First-principles data

With r²SCAN+rVV10, we obtain for an N atom (bonded to C and N, and to Hf of the surface) of intact adsorbed 1,2,4-triazole on surface-hydroxylated m-HfO<sub>2</sub>(-111) (2.3 OH_t and 2.3 OH_br per nm²) (adsorbate coverage of 0.76 per nm²) a length of the N–C bond of 1.33 Å, a bond length d(N-N) of 1.35 Å, a length of the N-Hf bond to the substrate of 2.34 Å and a height h above the top non-H atom of the adsorbate-free slab of 0.5 Å.
With harmonic transition-state theory on r²SCAN+rVV10//rev-vdW-DF2, we obtain for the reaction Rh(acac)(cod)* → Rh(cyclo[CH2CH2CHCHCH2CHCHCH])(acac)* + H* on Rh(111) precovered with 10.2 H per nm² (1.57 nm² cell, acac: acetylacetonate, cod: 1,5-cyclooctadiene) (remark: the same calculation in rev-vdW-DF2 missed its lab check on clean surfaces' barriers; any barrier to entering the layer is left out; the slab's lower magnetic state isn't used; may be too fast, as any rise to the separated fragments isn't counted) a base-10 logarithm of the reaction probability per incident gas molecule at 300 °C, if not blocked by the layer of 0.0.
With r²SCAN+rVV10, we obtain for a 4-atom bismuth nucleus on the clean AlN(10-10) surface (lowest total energy among the structures sampled, no cluster-surface reaction) (remark: this method missed its lab check) an energy per atom to break the cluster up completely into isolated adatoms on the surface of 0.83 eV, an E<sub>detach</sub> (one atom to an isolated adatom) of 1.39 eV, an E<sub>b</sub>/n relative to isolated gas-phase atoms (positive = bound) of 2.85 eV and an energy cost of dividing into two surface-bound clusters with 2 and 2 atoms of 0.73 eV.
With HSE06 on r²SCAN geometries, we obtain for an In atom (bonded to 6 O at 2.11 to 2.21 Å) in amorphous indium gallium zinc oxide with an atomic ratio of In:Ga:Zn = 2:1:1 (defect-free quenched configuration #5) (remark: such values missed their lab check, which had only other elements; a learned potential made the glass) a ¹¹⁵In nuclear quadrupole coupling constant (C_Q) of 120 MHz.
With B2GP-PLYP-D3(BJ)//ωB97X-D3(BJ), we obtain for gaseous WO2(OMe)2 (name: dimethoxodioxotungsten) (remark: not checked against measurements; spin-contaminated) a vertical ionization potential of 10.95 eV.
With transition-state theory on HSE06-D3(BJ)//r²SCAN+rVV10, we obtain for the reaction Si-H* + HfCl4 → Si-Cl* + HfHCl3 on β-Si<sub>3</sub>N<sub>4</sub>(0001) surface terminated with 6.0 Si-H and 6.0 NH groups per nm² (1.50 nm² surface unit cell, gas-phase pressure of 10 Pa) (remark: r2SCAN+rVV10 missed its lab check on sticking probabilities) an E<sub>a</sub>(from adsorbed state, 250 °C) in the Arrhenius rate law of 1.54 eV, a log10 k<sub>fwd</sub> (k<sub>fwd</sub> in s⁻¹, adsorbed reactant) at 250 °C of -3.5, a lg(k<sub>rev</sub>/s⁻¹), T = 250 °C of 5.6 and a log10 of the reaction probability per impingement at T = 250 °C of -12.3.
Calculations on the reactant complex of the gas-phase reaction Al(CH3CH(CH3)O)(CH3)2 + cyclo[OSiH2OSiH2OSiH2OSiH2] → Al(OSiH2OSiH2OSiH2OSiH2CH3)(CH3CH(CH3)O)(CH3) (singlet; second reactant: a molecular model of a siloxane ring of four Si; surface modeled: silica) with ωB97M-V//ωB97X-D3(BJ) (remark: not checked against measurements) yield a ΔH_298 with respect to the isolated reactants of -98.1 kJ/mol.
Calculations on gaseous CHCl=CHCl (name: (Z)-1,2-dichloroethylene) with B2GP-PLYP-D3(BJ)//ωB97X-D3(BJ) yield a vertical ionization potential of 9.70 eV.
Calculations on CH<sub>3</sub>C(C)CHC(C)CH<sub>3</sub> adsorbed on Ru(0001) with an O precoverage of 9.8 nm⁻² (cell cross-section 1.02 nm^2) with optB88-vdW//rev-vdW-DF2 (remark: the same calculation in rev-vdW-DF2 missed its lab check on clean surfaces) yield a formation energy w.r.t. CH<sub>4</sub>(g) + H<sub>2</sub>(g) of 6.07 eV and a ΔE<sub>ads</sub> relative to the clean surface (positive = weaker adsorption) of 1.28 eV.
With r²SCAN+rVV10, we obtain for a free-standing (001) film of 6 cation layers cut from monoclinic (P21/c) Hf0.5Zr0.5O2 (Hf and Zr in alternate planes, with 1 HF taken up on each face per 27 Å² cell) (remark: not checked against measurements; sensitive to the arrangement of H) a ⟨q<sub>Bader</sub>⟩ of cations in cation layer 1 (numbered from the higher-E<sub>vac</sub> side) of 2.66 e, a ⟨q<sub>Bader</sub>⟩ of cations in cation layer 2 (numbered from the higher-E<sub>vac</sub> side) of 2.66 e, a ⟨q<sub>Bader</sub>⟩ of cations in cation layer 3 (numbered from the higher-E<sub>vac</sub> side) of 2.66 e, a ⟨q<sub>Bader</sub>⟩ of cations in cation layer 4 (numbered from the higher-E<sub>vac</sub> side) of 2.66 e, a ⟨q<sub>Bader</sub>⟩ of cations in cation layer 5 (numbered from the higher-E<sub>vac</sub> side) of 2.66 e and a ⟨q<sub>Bader</sub>⟩ of cations in cation layer 6 (numbered from the higher-E<sub>vac</sub> side) of 2.66 e.
Calculations on the reaction Ru(EtCp)2 → Ru(EtCp)* + EtCp* (Ru(EtCp)2 = bis(ethylcyclopentadienyl)ruthenium) at a full inhibitor layer of methanesulfonic acid (bound by MeSO3H → CH3SO3* + ½ H2; 5.4 per nm²), less one molecule per cell, on Cu (111), bare (simulation cell cross-section 1.48 nm²) with r²SCAN+rVV10 (remark: not checked against measurements; a surface atom is drawn up, over an unknown barrier; from a constrained structure, not a true saddle; the inhibitors move aside, over an unknown barrier; the reference layer relaxed to a lower form) yield a TS energy relative to separated reactants of 2.32 eV, an activation energy from the adsorbed state of 3.16 eV and a transition-state energy difference between the inhibited and uninhibited surfaces (inhibited − uninhibited, each at its best site) of 2.45 eV.
With PBE0-D3(BJ), we obtain for the gas-phase reaction AlCl2(StBu) → AlCl2 + StBu a length of the Al-S bond to the dissociating ligand before dissociation of 2.148 Å, a total Wiberg-Mayer bond index to the leaving ligand of 1.10, a relaxed force constant (1/compliance constant) of the scissile bond of 241 N/m, a q<sub>Bader</sub>(LG), reactant (LG = leaving group) of -0.71 e and an electronic dissociation energy with fragments kept at their geometries in the reactant of 372 kJ/mol.
Calculations on silicon substituting for phosphorus (Si<sub>P</sub>) in ZB indium(III) phosphide (in the q = -1 charge state) with r²SCAN yield a distance of the silicon atom from its nominal lattice position of 0.00 Å.
Calculations on Mo(NH<sub>2</sub>)Cl<sub>5</sub>* on the Mo/N-terminated β-Mo<sub>2</sub>N(001) surface with RPBE//rev-vdW-DF2 (remark: the same calculation in rev-vdW-DF2 missed its lab check) yield a formation energy ΔE<sub>f</sub> with respect to solid molybdenum and gaseous HCl, NH<sub>3</sub> and H<sub>2</sub> of -3.76 eV.
Calculations on [Zr(NO<sub>3</sub>)(OH)<sub>3</sub>(H<sub>2</sub>O)<sub>2</sub>] in aqueous solution (distorted octahedral, singlet, ligand bound by 1 O; ligand, in any protonation state: nitrate) with B3LYP-D4/C-PCM with no outer waters yield an O–H distance for the bond involving the most positive hydrogen atom of 0.971 Å, a zero point energy E<sub>ZP</sub> of 263.1 kJ/mol and a Zr coordination number of 6.
Calculations on the gas-phase dissociative ionization e⁻ + TiCpF → TiF + Cp⁺ + 2 e⁻ with ωB97M-V//ωB97X-D3(BJ) (remark: not checked against measurements; unsure, as CCSD(T) disagrees) yield a 0 K thermochemical threshold energy of 12.71 eV.
Calculations on migration of the hydrogen interstitial in purple gold (AuAl<sub>2</sub>) [Fm-3m] with RPBE on rescaled r²SCAN geometries (remark: not checked against measurements) yield a 3D migration energy barrier E<sub>m</sub> without zero-point correction of 0.09 eV and a migration energy E<sub>m</sub> for three-dimensional diffusion including r2SCAN ZPE of 0.04 eV.
With harmonic transition-state theory on RPBE//rev-vdW-DF2, we obtain for H atom transfer from adsorbed CH<sub>3</sub>CH<sub>2</sub>CH<sub>2</sub>CH<sub>3</sub> to the Si-terminated C54-TiSi<sub>2</sub>(111) surface, leaving CH<sub>3</sub>CH<sub>2</sub>CH<sub>2</sub>CH<sub>2</sub>* (remark: the reactant is unbound in this method, so this means little) a log₁₀ of the forward rate constant k<sub>f</sub> (s⁻¹) at 200 °C of -6.3, a log₁₀ of the forward rate constant k<sub>f</sub> (s⁻¹) at 300 °C of -3.3 and a log₁₀ of the forward rate constant k<sub>f</sub> (s⁻¹) at 400 °C of -1.1.
Calculations on the dissociative attachment of a free electron to MoO<sub>2</sub>HCl (gas phase, products Mo(O)HCl⁻ and O) with ωB97M-V//ωB97X-D3(BJ) (remark: not checked against measurements; unsure, as CCSD(T) disagrees) yield a 0 K thermochemical threshold energy of 4.23 eV.
Calculations on the reaction Si-O + HCl → Si-Cl + H-O of one molecule with one Si-O bond in FSG (SiOF) with 7 at.% F (modeled as Si<sub>36</sub>F<sub>8</sub>O<sub>68</sub>) (lowest obtained in a survey of bonds of the same type) with PBE0-D3(BJ) on r²SCAN+rVV10 geometries (remark: the same calculation in r2SCAN+rVV10 missed its lab check on reaction energies; the glass is a bond-switching model) yield a ΔE<sub>r</sub> with respect to the isolated gas molecule and the empty glass host (exothermic if < 0) of -0.22 eV.
With ωB97M-V//ωB97X-D3(BJ), we obtain for the gas-phase dissociative ionization e⁻ + ZnEtBr → ZnEt + Br⁺ + 2 e⁻ (remark: not checked against measurements) a 0 K thermochemical threshold energy of 15.74 eV.
With HSE06 on r²SCAN geometries, we obtain for an In atom (with a share of the trapped electrons; neighbours O at 2.11, 2.15, 2.17 and 2.31 Å; nearest metal In at 2.97 Å; 2.84 Å from the defect) at interstitial H (charge -1; as a hydroxyl; nearest metals In at 2.4 Å, Zn at 2.6 Å, In at 2.8 Å, In at 2.8 Å and In at 3.1 Å) in amorphous In-Ga-Zn oxide (In:Ga:Zn = 4:1:1) (remark: such values missed their lab check, which had only other elements; a learned potential made the glass; metals trap two of the electrons, and in HSE06 such forms are almost never as stable as charge +1; includes a lasting rearrangement of the glass) a ¹¹⁵In nuclear quadrupole coupling constant (C_Q) of 297 MHz and a η (EFG) of 0.23.
Calculations on C6H6 adsorbed on amorphous SiO2 with 4.1 OH per nm² (1.45 nm² cell, gas at 10 Pa) with transition-state theory on r²SCAN+rVV10 (remark: not checked against measurements; one patch of a glass that a learned potential made; the slab has a lower form) yield a log10 θ<sub>mol</sub>,eq (fractional, non-reactive) at 250 °C of -5.4.
Calculations on an In atom (bonded to 5 O at 2.09 to 2.16 Å) in amorphous InGaZnO4 of low density (4.75 g/cm³) (defect-free, quenched sample 6) with r²SCAN with semicore states (remark: such values missed their lab check, which had only other elements; a learned potential made the glass) yield a ¹¹⁵In nuclear quadrupole coupling constant (C_Q) of 227 MHz.